Computed values

B3LYP-D4/C-PCM gives the initial TS of Si–Ge bond oxidation in Si(OH)3–Ge(SiH3)3 (SiGe cluster model) by HO2⁻ in aqueous solution (3 further explicit waters, etchant at 1 mol/L, multistep oxidation; at this point: Si-O forms) a r(Si–Ge_leaving) of 2.387 Å, an imag. freq. (abs. value) of 57 1/cm, an interatomic distance r(Si-O) for the developing bond of 2.485 Å and an angle between the forming bond and the leaving-group bond of 75 °.

B3LYP-D4/C-PCM gives the first transition state in the aqueous cleavage of the Si-Ge bond of SiH(GeH3)(OH)-GeH3 (a cluster model of SiGe) by water (helped by H3PO4) (3 further explicit waters, etchant at 1 mol/L, direct path with no adduct; at this point: Si-O forms, Si-Ge breaks and H transfer) a r(Si–Ge_leaving) of 3.037 Å, an imag. freq. (abs. value) of 72 1/cm, an interatomic distance r(Si-O) for the developing bond of 1.714 Å and an angle between the forming bond and the leaving-group bond of 174 °.

B3LYP-D4/C-PCM predicts that the second transition state (TS2) of Si–Ge bond oxidation by the HO2⁻ anion in water, Si(GeH3)(OH)2–GeH3 SiGe model cluster (1 further explicit water, etchant at 1 mol/L, multistep oxidation; at this point: Ge-O forms, Si-Ge breaks, O-O breaks and H transfer) has a r(Si–Ge_leaving) of 2.505 Å and an imag. freq. (abs. value) of 385 1/cm.

B3LYP-D4/C-PCM gives the first transition state in the aqueous cleavage of the Si-Ge bond of SiH(OH)2-GeH3 (a cluster model of SiGe) by F⁻ with NH4⁺ (3 further explicit waters, etchant at 1 mol/L, its parts already together, associative path; at this point: Si-F forms) a r(Si–Ge_leaving) of 2.391 Å, an imag. freq. (abs. value) of 78 1/cm, an interatomic distance r(Si-F) for the developing bond of 2.230 Å and an angle between the forming bond and the leaving-group bond of 81 °.

B3LYP-D4/C-PCM gives the second transition state in the aqueous cleavage of the Si-Ge bond of Si(OH)F2-GeH3 (a cluster model of SiGe) by water (3 further explicit waters, in pure water, associative path; at this point: Si-Ge breaks) a r(Si–Ge_leaving) of 3.332 Å and an imag. freq. (abs. value) of 82 1/cm.

B3LYP-D4/C-PCM gives the initial TS of Si–Ge bond oxidation in SiH(GeH3)2–GeH3 (SiGe cluster model) by ClO⁻ in aqueous solution (3 further explicit waters, etchant at 1 mol/L, multistep oxidation; at this point: Si-O forms) a r(Si–Ge_leaving) of 2.388 Å, an imag. freq. (abs. value) of 82 1/cm, an interatomic distance r(Si-O) for the developing bond of 2.227 Å and an angle between the forming bond and the leaving-group bond of 89 °.

B3LYP-D4/C-PCM predicts that the first transition state in the aqueous oxidation of the Si-Ge bond of SiH(GeH3)2-GeH3 (a cluster model of SiGe) by H2O2 with F⁻ (3 further explicit waters, etchant at 1 mol/L, its parts already together, multistep oxidation; at this point: Si-O forms and 2 H transfers) has a r(Si–Ge_leaving) of 2.391 Å, an imag. freq. (abs. value) of 208 1/cm, an interatomic distance r(Si-O) for the developing bond of 2.291 Å and an angle between the forming bond and the leaving-group bond of 81 °.

B3LYP-D4/C-PCM gives the first transition state in the aqueous cleavage of the Si-Ge bond of Si(OH)-Ge at a corner of a ten-atom cage cut from silicon and capped with H, as on a (111) face, with Si elsewhere (a cluster model of SiGe) by OH⁻ (3 further explicit waters, etchant at 1 mol/L, direct path with no adduct; at this point: Si-O forms, Si-Ge breaks and H transfer) a r(Si–Ge_leaving) of 2.446 Å, an imag. freq. (abs. value) of 159 1/cm, an interatomic distance r(Si-O) for the developing bond of 2.479 Å and an angle between the forming bond and the leaving-group bond of 172 °.